Calculated properties

WC predicts that tetragonal NbZr4N4 in No. 87 (remark: doubtful: it includes the strain energy of another functional's geometry) has a heat of formation of -1.70 eV atom⁻¹.
WC gives tetragonal SnPt6W in No. 123 an electronic density of states near the Fermi level (within about 0.2 eV) of 0.828 states/eV per atom.